- Re-Pd-Ag compound RePd4Ag (Pmmm, orthorhombic): r²SCAN mass per unit volume 13.18 g/cm^3, mean NN distance 2.663 angstrom, lattice parameter a 2.746 angstrom, b 3.979 angstrom, lattice parameter c 8.298 angstrom, Re-site bond length averaged over the 12 nearest neighbours 2.734 angstrom
- SeO2 (C2/c, monoclinic): HSE06+D3(BJ) calculated VBM–CBM gap 4.0 eV